With PBEsol on rescaled r²SCAN geometries, we obtain for a freestanding 0.87 nm thick membrane with (110) surface orientation, made of Ru₂Al₃ [I4/mmm, #139] (4-monolayer film, J ∥ [11̄0], 300 K) (remark: not checked against measurements) a ballistic conductance per unit width of 5.97 G₀/nm, a ballistic Landauer conductance per cross-sectional area G/A of 0.532 ×10¹⁵ S/m², a ballistic G/A as a fraction of the bulk value of 1.03 and a conductivity relative to bulk at the same constant relaxation time of 0.690.